First-principles data

In the lab, unstrained Fe3Ge (cubic, Pm-3m) shows a saturation moment per atom of 1.65 μB. Within PBEsol+SOC, Fe3Ge (#221) (-2% uniaxial strain along [001]) is found to have a net magnetic moment of 1.56 μB/atom. Cl6MgMn2 (#12) was studied in MS-B86bl (remark: not the ground state), where its net magnetic moment equals 1.11 μB/atom.